Calculated properties

compound & space group & system & theory & remark & a$_{iso}$(²⁷Al) [MHz] & ²⁷Al dipolar hyperfine coupling b (A$_∥$ = a$_{iso}$ + 2b) [MHz] \\
\hline
wurtzite AlN & P63mc & Ga on Al's site next to S on N's site, charge 0, spin 1/2, about Cs symmetry, nucleus: Al with 4 N at 1.89 to 1.92 Å, 2.64 Å from the atom with the most spin, mean of 2 alike & DD-PBE0 on HSE06 geometries & the isotropic part lacks core polarization & -2.66 & 6.14 \\
alpha-Al2O3 & R-3c & Ca on Al's site next to La on Al's site, charge 0, spin 1/2, about C1 symmetry, nucleus: Al with 6 O at 1.80 to 1.99 Å, 1.96 Å from the atom with the most spin & PBEsol on HSE06 geometries & the isotropic part lacks core polarization & -12.5 & 0.62 \\